Formula  Symmetry  Case  Theory  Remark  Result
LiCaN  P42/mmc  neutral N vacancy, 24-atom cell  DFT-PBEsol  doubtful: the moment doesn't fit the electron count, so bands are partly filled on this k-mesh  total spin magnetic moment of the cell 0.778 μ_B; maximum local spin moment 0.021 μ_B
rubidium silver tantalum sulfide Rb₂AgTaS₄  Fddd  (010)-oriented surface, 16.9 Å film  TM  -  valence band maximum below the vacuum level 4.85 eV
La₅B₂N₄O₂  P1̄  substitutional fluorine impurity at the oxygen site, 1 in 4  DFT-PBEsol  -  average DOS within approximately ±0.4 eV of the Fermi level 0.264 states/eV per atom
Al2Cu  P21/m  (010) surface, 5.6 Å film  DFT-PBEsol  -  E_vac − E_F 4.29 eV
intermetallic Ni₃Cu₄  R3m  -  EAM (force field)  -  arithmetic mean of the Voigt and Reuss shear moduli 68.40 GPa; isotropic Young's modulus in the Voigt–Reuss–Hill (VRH) scheme 176.4 GPa; elastic constant C11 258.6 GPa; elastic constant C12 95.12 GPa; elastic constant C13 71.38 GPa; elastic constant C33 263.2 GPa
titanium tin sulfide TiSn₃S₈  P3m1  substitutional iodine impurity at the sulfur site (site 7 of 8), 1 in 24  DFT (LDA)  -  calculated ε(lowest unoccupied) − ε(highest occupied) 0.000 eV
Sn₂GeTe₃Se  Cm  -  PET-OMAD-S (machine-learned potential)  -  arithmetic mean of the Voigt and Reuss shear moduli 17.80 GPa; isotropic Young's modulus in the Voigt–Reuss–Hill (VRH) scheme 45.89 GPa; highest phonon frequency at q = 0 for the cell used in the calculation 182.2 cm-1; energy relative to the composition-weighted average of Sn₂GeTe₄ and Sn₂GeSe₄ in their C2/m forms -0.068 meV per atom; Poisson's ratio (Voigt–Reuss–Hill average) 0.289; longitudinal sound velocity v_l (polycrystalline) 3.076 km s⁻¹
Bi₂S₃O₁₂  C2/c  substitutional titanium impurity at the bismuth site, 1 in 4  hybrid DFT (HSE06)  doubtful  calculated largest gap near E_F 3.302 eV